1. BCl⁻ formation by electron attachment to gas-phase BOCl with loss of a neutral oxygen atom: ωB97M-V//ωB97X-D3(BJ) (remark: not checked against measurements) 0 K thermochemical threshold energy 8.31 eV
2. gas-phase dissociative electron attachment e⁻ + Hf(iPr)(OMe)3 → Hf(iPr)(OMe)2⁻ + OCH3: ωB97M-V//ωB97X-D3(BJ) (remark: not checked against measurements) 0 K thermochemical threshold energy 5.02 eV
3. reaction MoO(OH)2(g) + e⁻ → Mo(OH)2(g) + O⁻(g): B2GP-PLYP-D3(BJ)//ωB97X-D3(BJ) (remark: not checked against measurements; a ground state's spin is unsure) 0 K thermochemical threshold energy 5.53 eV
4. the gas-phase dissociative electron attachment e⁻ + GeMe(NH2)2 → GeMe(NH2)⁻ + NH2: ωB97M-V//ωB97X-D3(BJ) (remark: not checked against measurements) 0 K thermochemical threshold energy 1.92 eV
5. gas-phase dissociative electron attachment e⁻ + GaMe3(PH3) → GaMe2(PH3)⁻ + CH3: CCSD(T)//ωB97X-D3(BJ) (remark: not checked against measurements) 0 K thermochemical threshold energy 2.41 eV
6. gas-phase dissociative ionization e⁻ + CF3OCF=CF2 → CF2CFO + CF3⁺ + 2 e⁻, parent molecule: perfluoro(methyl vinyl ether): B2GP-PLYP-D3(BJ)//ωB97X-D3(BJ) (remark: this method's mean absolute error is over its lab check's limit) 0 K thermochemical threshold energy 11.32 eV
7. gas-phase dissociative ionization e⁻ + SiF3(NHMe) → SiF2(NHMe) + F⁺ + 2 e⁻: r2SCAN-D4//ωB97X-D3(BJ) (remark: not checked against measurements) 0 K thermochemical threshold energy 24.35 eV
8. gas-phase dissociative electron attachment e⁻ + GaMe(SiMe3) → Ga(SiMe3) + CH3⁻: PBE0-D3(BJ)//ωB97X-D3(BJ) (remark: not checked against measurements) 0 K thermochemical threshold energy 1.93 eV
9. the gas-phase dissociative ionization e⁻ + In(OAc)3 → In(OAc)2⁺ + OAc + 2 e⁻: ωB97M-V//ωB97X-D3(BJ) (remark: not checked against measurements) 0 K thermochemical threshold energy 11.11 eV
10. reaction TeOF3(g) + e⁻ → TeF3(g) + O⁻(g): CCSD(T)//ωB97X-D3(BJ) (remark: not checked against measurements) 0 K thermochemical threshold energy 1.60 eV
11. the gas-phase dissociative ionization e⁻ + SiF3O → SiOF2 + F⁺ + 2 e⁻: PBE0-D3(BJ)//ωB97X-D3(BJ) (remark: not checked against measurements) 0 K thermochemical threshold energy 21.63 eV
12. gas-phase dissociative electron attachment e⁻ + AlH3(OMe2) → AlH2(OMe2) + H⁻: CCSD(T)//ωB97X-D3(BJ) (remark: not checked against measurements) 0 K thermochemical threshold energy 3.02 eV
13. CF3CCF2⁻ formation by electron attachment to gas-phase C3F6 with loss of a neutral fluorine atom, parent molecule: hexafluoropropene: PBE0-D3(BJ)//ωB97X-D3(BJ) (remark: not checked against measurements) 0 K thermochemical threshold energy 2.20 eV
14. the gas-phase dissociative electron attachment e⁻ + SiH3Br → SiH3⁻ + Br: ωB97M-V//ωB97X-D3(BJ) (remark: not checked against measurements) 0 K thermochemical threshold energy 2.46 eV
15. gas-phase dissociative electron attachment e⁻ + InCl(NMe2) → In(NMe2) + Cl⁻: CCSD(T)//ωB97X-D3(BJ) (remark: not checked against measurements) 0 K thermochemical threshold energy -1.21 eV
16. gas-phase dissociative ionization e⁻ + GaMe(PH3) → GaMe + PH3⁺ + 2 e⁻: CCSD(T)//ωB97X-D3(BJ) (remark: not checked against measurements) 0 K thermochemical threshold energy 9.91 eV
17. GeH2F⁻ formation by electron attachment to gas-phase GeH2F2 with loss of a neutral fluorine atom: ωB97M-V//ωB97X-D3(BJ) (remark: not checked against measurements) 0 K thermochemical threshold energy 3.43 eV
18. gas-phase dissociative ionization e⁻ + B(OMe) → B⁺ + OCH3 + 2 e⁻: CCSD(T)//ωB97X-D3(BJ) (remark: not checked against measurements) 0 K thermochemical threshold energy 14.44 eV
19. gas-phase dissociative ionization e⁻ + TiCpH2 → TiH2 + Cp⁺ + 2 e⁻: CCSD(T)//ωB97X-D3(BJ) (remark: not checked against measurements) 0 K thermochemical threshold energy 12.83 eV
20. reaction NH2(g) + e⁻ → NH(g) + H⁻(g): ωB97M-V//ωB97X-D3(BJ) (remark: not checked against measurements) 0 K thermochemical threshold energy 3.19 eV
21. the gas-phase dissociative electron attachment e⁻ + SnEt3Cl → SnEt2Cl + C2H5⁻: B2GP-PLYP-D3(BJ)//ωB97X-D3(BJ) (remark: not checked against measurements) 0 K thermochemical threshold energy 3.05 eV
22. gas-phase dissociative ionization e⁻ + TiCp(NMe2)3 → Ti(NMe2)3 + Cp⁺ + 2 e⁻: PBE0-D3(BJ)//ωB97X-D3(BJ) (remark: not checked against measurements) 0 K thermochemical threshold energy 11.51 eV
23. electron-impact ion-pair formation from gas-phase NiOI giving NiO⁺ and I⁻: ωB97M-V//ωB97X-D3(BJ) (remark: not checked against measurements) 0 K thermochemical threshold energy 8.42 eV
24. the gas-phase ion-pair formation e⁻ + GaMe(OSiH3) → Ga(OSiH3)⁺ + CH3⁻ + e⁻: ωB97M-V//ωB97X-D3(BJ) (remark: not checked against measurements) 0 K thermochemical threshold energy 10.39 eV
25. gas-phase dissociative electron attachment e⁻ + GeMeCl3 → GeCl3 + CH3⁻: PBE0-D3(BJ)//ωB97X-D3(BJ) (remark: not checked against measurements) 0 K thermochemical threshold energy 3.32 eV
26. the gas-phase dissociative ionization e⁻ + La(OH)2 → La(OH) + OH⁺ + 2 e⁻: B2GP-PLYP-D3(BJ)//ωB97X-D3(BJ) (remark: not checked against measurements) 0 K thermochemical threshold energy 18.10 eV
27. the gas-phase dissociative electron attachment e⁻ + SiH2(OSiH3) → SiH(OSiH3) + H⁻: B2GP-PLYP-D3(BJ)//ωB97X-D3(BJ) (remark: not checked against measurements) 0 K thermochemical threshold energy 1.93 eV
28. e + TiOI2 → I + TiOI+ + 2e (dissociative ionization, gas phase): PBE0-D3(BJ)//ωB97X-D3(BJ) (remark: not checked against measurements; includes a large, rough spin-orbit shift) 0 K thermochemical threshold energy 10.94 eV
29. reaction CrF4(g) + e⁻ → CrF3(g) + F⁻(g): PBE0-D3(BJ)//ωB97X-D3(BJ) (remark: not checked against measurements) 0 K thermochemical threshold energy 0.45 eV
30. gas-phase dissociative ionization e⁻ + B(SiMe3)Cl2 → BCl2 + SiMe3⁺ + 2 e⁻: ωB97M-V//ωB97X-D3(BJ) (remark: not checked against measurements) 0 K thermochemical threshold energy 10.00 eV
31. gas-phase ion-pair formation e⁻ + Mo(NtBu)2(NMe2) → Mo(NtBu)(NMe2)⁻ + NtBu⁺ (rearranged) + e⁻: PBE0-D3(BJ)//ωB97X-D3(BJ) (remark: not checked against measurements) 0 K thermochemical threshold energy 9.98 eV
32. the gas-phase ion-pair formation e⁻ + SiMe(NMe2)3 → Si(NMe2)3⁺ + CH3⁻ + e⁻: ωB97M-V//ωB97X-D3(BJ) (remark: not checked against measurements) 0 K thermochemical threshold energy 8.77 eV